amorphous InGaZnO4 generated with a cooling rate of 270 K/ps, O atom (bonded to 1 Ga and 2 Zn; 3.32 Å from the defect) at an O vacancy holding one H (charge +1; as H on metal; the missing O was bonded to 2 In and 2 Zn; nearest metals In at 1.9 Å, In at 2.4 Å, Zn at 2.8 Å, Zn at 2.8 Å and Zn at 3.0 Å) by HSE06 on r2SCAN geometries (remark: such values missed their lab check; a learned potential made the glass) => C_Q(¹⁷O) 4.29 MHz
silanol-terminated SiO2(101) in the α-cristobalite structure, α_OH = 4.9 OH/nm² (single silanols only), reaction O-SiH3* + H2O + H2O → O-SiH2(OH)* + H2 + H2O (co-reactant's ligand exchange; following O-H* + SiH3(NiPr2) → O-SiH3* + HNiPr2; the grafted Si is bonded to one O of the surface), 1.63 nm² supercell by transition-state theory on r2SCAN+rVV10 (remark: this method missed its lab check on barriers; a higher saddle may lie on the way) => log₁₀ of the first-order rate constant for reaction from the adsorbed state, in s⁻¹, at 100 °C -4.5, log₁₀ of the first-order rate constant for reaction from the adsorbed state, in s⁻¹, at 200 °C -1.2, log₁₀ of the first-order rate constant for reaction from the adsorbed state, in s⁻¹, at 300 °C 0.9, log₁₀ of the first-order rate constant for reaction from the adsorbed state, in s⁻¹, at 400 °C 2.4